First-principles data

Calculations on Sc$_{3}$AgIn$_{2}$ in P-3m1, no. 164 with PBEsol yield a heat of formation of -0.44 eV atom⁻¹.
With SOGGA, we obtain for Zr2SeS in Imma a heat of formation of -1.45 eV atom⁻¹.
With SevenNet-0 (machine-learned potential), we obtain for BaRhPdBi$_{2}$ in P2$_{1}$/m, no. 11 a heat of formation of -0.60 eV atom⁻¹.
With r2SCAN, we obtain for Ba$_{2}$SrY$_{3}$Ag$_{3}$In$_{3}$ in Imm2, no. 44 (remark: doubtful: it includes the strain energy of another functional's geometry) a heat of formation of -0.31 eV atom⁻¹.
Calculations on Ca$_{3}$Al$_{2}$Ge$_{4}$ in C2/m, no. 12 with r2SCAN yield a heat of formation of -0.57 eV atom⁻¹.
Calculations on CsKScInO$_{4}$ in P-1, no. 2 with HSE06 yield a heat of formation of -2.13 eV atom⁻¹.
With r2SCAN, we obtain for TaRh in P4/mmm, no. 123 a heat of formation of -0.50 eV atom⁻¹.
Calculations on La$_{2}$AsSe in I4$_{1}$/amd, no. 141 with PET-OMAD-S (machine-learned potential) yield a heat of formation of -1.70 eV atom⁻¹.
Calculations on Sc4AgCu in P4/mmm with PET-OMat-S (machine-learned potential) yield a heat of formation of -0.15 eV atom⁻¹.
Calculations on HfPd$_{5}$Al in P4/mmm, no. 123 with r2SCAN yield a heat of formation of -0.82 eV atom⁻¹.
Calculations on VPt$_{2}$Pd$_{6}$ in Fmmm, no. 69 with HSE06 (remark: doubtful: it includes the strain energy of another functional's geometry) yield a heat of formation of -0.26 eV atom⁻¹.
Calculations on K2HfH6 in P-62m with LDA yield a heat of formation of -0.60 eV atom⁻¹.